DFT results

Calculations on Zn12InHfTi4O7N11 (space group Pc) with r2SCAN yield a V/N of 12.3 A^3/atom.
Calculations on Ac3SiS2 (space group Pmma) with r2SCAN yield a V/N of 30.7 A^3/atom.